Calculated properties

ordered SrNiSn0.5Si0.25Ge1.25 in Cm, monoclinic; DFT-r2SCAN; mean interatomic distance between silicon and its 3 nearest neighbouring atoms: 2.422 angstrom; mean interatomic distance between germanium and its 3 nearest neighbouring atoms: 2.482 angstrom
ordered LaZnSi0.25Ge0.75 in C2, monoclinic; DFT-PBEsol; mean interatomic distance between silicon and its 3 nearest neighbouring atoms: 2.418 angstrom; mean interatomic distance between germanium and its 3 nearest neighbouring atoms: 2.465 angstrom
Hf3Ni2SiGe3 in Cm; DFT-r2SCAN; mean interatomic distance between silicon and its 3 nearest neighbouring atoms: 2.358 angstrom; mean interatomic distance between germanium and its 3 nearest neighbouring atoms: 2.365 angstrom
Ca2LaYGa4Si3Ge in Cm, monoclinic; DFT-r2SCAN; mean interatomic distance between silicon and its 3 nearest neighbouring atoms: 2.416 angstrom; mean interatomic distance between germanium and its 3 nearest neighbouring atoms: 2.467 angstrom